According to r2SCAN + spin-orbit coupling, mobile holes (h⁺) in Cs2Te5 (space group No. 63) (remark: The undoped crystal's own electrons and holes change the coefficient by 10 μV/K or more up to 10¹⁸ per cm³ at 600 K and up to 10¹⁹ at 900 K, and the second set's often at heavier doping and lower temperature too. Those values, of which some even have their sign reversed, hang on the gap, and on giving electrons and holes the same relaxation time. r2SCAN usually makes a gap too narrow. HSE06 gives these bands a gap of 0.83 eV) has a Seebeck coefficient S at T = 900 K and doping concentration 1e+18 cm⁻³ of -134 uV/K, a Seebeck coefficient S at T = 900 K and doping concentration 1e+19 cm⁻³ of 191 uV/K, a Seebeck coefficient S at T = 900 K and doping concentration 1e+20 cm⁻³ of 232 uV/K and a Seebeck coefficient S at T = 900 K and doping concentration 1e+21 cm⁻³ of 105 uV/K.